Calculated properties

Calculations on an orthorhombic MnGeO4(110) slab [Cmmm, No. 65] (terminated by O over Ge and, on the other side, terminated by O over Mn) with r2SCAN+U yield a mean surface energy of 1.32 J/m², a filled surface states above valence top of 0.30 eV and a mean tensile surface stress averaged over directions of 1.8 N/m.
Calculations on a vacant S site in tetragonal Al2CS [I-42d, No. 122] (Δμ at the growth limit of lowest defect ΔH_f) with r2SCAN with HSE06 band edges (remark: further charges may be stable) yield a formation energy with Fermi level in mid gap of 1.69 eV.
With r2SCAN meta-GGA, we obtain for a neutral vacant Si site in chalcopyrite MgSiP2 (Si-rich regime) (remark: ends as P on Si's site beside a vacancy of P) a change of net moment of 0.0 μB.
Calculations on N on Se's site in Cd3BeSe4 [P-43m] with HSE06 hybrid DFT (remark: further charges may be stable) yield a transition level above valence band (+1/-1) of 0.33 eV and a transition level below conduction band (+1/-1) of 1.79 eV.
With r2SCAN+rVV10, we obtain for a tetragonal Al2SeS2(100) slab [I41md, No. 109] (terminated by Al over a half layer of S and Al2Se2S2) a surface energy of 0.68 J/m2.
Calculations on a C atom occupying an O lattice site in orthorhombic Lu3B5O12 [Pmna, No. 53] (4g site at (0.25, 0.66, 0.25)) with r2SCAN with HSE06 band edges (remark: further charges may be stable) yield a transition level above valence band (0/-1) of 2.69 eV, a transition level below conduction band (0/-1) of 4.47 eV, a transition level above valence band (-1/-2) of 4.49 eV and a transition level below conduction band (-1/-2) of 2.68 eV.
With r2SCAN with HSE06 band edges, we obtain for a Co atom occupying a Hf lattice site in orthorhombic CuInHfS4 [Imma, No. 74] a unpaired electrons (charge -1) of 0.00 and a unpaired electrons (charge -2) of 3.
With r2SCAN meta-GGA, we obtain for the (110) surface of ZnBeS2 [Pna21] (ending in ZnS over ZnS, from the bulk band edges) an ionization energy of 6.36 eV.
Calculations on interstitial F in alpha-YSF (Δμ at the growth limit of lowest defect ΔH_f) with r2SCAN with HSE06 band edges yield a formation energy with Fermi level in mid gap of 2.63 eV.
Calculations on an orthorhombic Fe3Al2Si4(010) slab [Cmcm, No. 63] (terminated by Si over 2 Al) with r2SCAN meta-GGA yield a surface energy of 1.95 J/m2.
With r2SCAN with HSE06 band edges, we obtain for a Co atom occupying a Ta lattice site in double perovskite Ba2InTaO6 an emission width at 300 K (hole capture at charge -3) of 0.57 eV.
With r2SCAN with HSE06 band edges, we obtain for a Cl atom occupying an O lattice site in triclinic Ga7AlO12 [P-1, No. 2] (2i site at (0.2, 0.47, 0.7), under the growth conditions most favorable for the defect) a formation energy with Fermi level at valence band top (charge +1) of -1.79 eV and a formation energy with Fermi level at valence band top (charge 0) of 2.55 eV.
Calculations on SrVI4 [C2/m] with r2SCAN+U+rVV10 yield an exfoliation energy of 11.4 meV/Å², an exfoliation energy of 65 meV/atom and a layer ionisation energy of 6.11 eV.
With HSE06 hybrid DFT, we obtain for a Si atom occupying an Y lattice site in cubic Y2O3 [Ia-3, No. 206] a metastable transition level above valence band (+1/0) of 4.95 eV, a metastable transition level below conduction band (+1/0) of 0.71 eV, a metastable transition level above valence band (0/-1) of 4.36 eV and a metastable transition level below conduction band (0/-1) of 1.30 eV.
With r2SCAN+rVV10, we obtain for a hexagonal NH4In(HPO3)2(10-10) slab [P63mc, No. 186] (terminated by a half layer of H2P2 over O) an outer atoms move out from slab middle (H) of -0.66 Å and an outer atoms move out from slab middle (P) of 0.22 Å.
Calculations on a trigonal LaGaTeO6(10-12) slab [P-31c, No. 163] (terminated by 2 O over 2 O and GaTe, from the bulk band edges) with HSE06 hybrid DFT yield an electron affinity of 3.14 eV.
Calculations on an orthorhombic BaSbF5(011) slab [Pbcm, No. 57] (terminated by F over F, F, F and SbF) with r2SCAN meta-GGA yield an outer atoms move out from slab middle (F) of 0.16 Å.
Calculations on a defect pair of a vacant Te site and a Na atom occupying a Cd lattice site in zinc-blende CdTe [F-43m, No. 216] with r2SCAN meta-GGA yield a binding energy (positive if they attract) (Na_Cd(-1) + v_Te(+2) → Na_Cd–v_Te(+1)) of 0.88 eV and a binding energy (positive if they attract) (Na_Cd(-1) + v_Te(0) → Na_Cd–v_Te(-1)) of 0.60 eV.
Calculations on C on O's site in Li5TaO5 [C2/m] (site 2d at 0 0.5 0.5) with r2SCAN with HSE06 band edges (remark: further charges may be stable) yield a transition level above valence band (-1/-2) of 3.20 eV and a transition level below conduction band (-1/-2) of 2.16 eV.
With r2SCAN meta-GGA, we obtain for the interchange of one Sc atom and one Y atom in tetragonal YSc4Al5 [P4/mmm, No. 123] (charge: 0) an energy to exchange two nearby atoms of 0.21 eV.
With r2SCAN meta-GGA, we obtain for a monoclinic Sr2ZrTaO6(20-1) slab [C2/m, No. 12] (terminated by a half layer of Zr over 2 O) a surface energy of 1.43 J/m2.
Calculations on a Li atom occupying a Zn lattice site in tetragonal Sr2ZnN2 [I4/mmm, No. 139] with r2SCAN with HSE06 band edges yield a transition level above valence band (0/-1) of 0.06 eV and a transition level below conduction band (0/-1) of 1.61 eV.
With r2SCAN with HSE06 band edges, we obtain for a Sr atom occupying a K lattice site in scheelite-type KTcO4 (Δμ at the growth limit of lowest defect ΔH_f) (remark: further charges may be stable; Its formation energy is below zero at every Fermi level, so either the crystal takes up this defect in bulk, or a competing phase that would limit it isn't listed) a formation energy with Fermi level in mid gap of -1.37 eV.
Calculations on Sn vacancy in Ag2CdSnSe2S2 [Fmm2] (in the growth that favours it most) with r2SCAN+rVV10 with HSE06 band edges yield a formation energy with Fermi level at valence band top (charge +2) of 1.78 eV, a formation energy with Fermi level at valence band top (charge +1) of 2.11 eV, a formation energy with Fermi level at valence band top (charge 0) of 2.74 eV, a formation energy with Fermi level at valence band top (charge -1) of 3.93 eV, a formation energy with Fermi level at valence band top (charge -2) of 4.55 eV and a formation energy with Fermi level at valence band top (charge -3) of 5.87 eV.